Calculations on the gas-phase dissociation Si(O)MeF → Si(O)Me + F with ωB97M-V//ωB97X-D3(BJ) (remark: not checked against measurements) yield an energy required to break the bond at T = 0 K of 6.43 eV.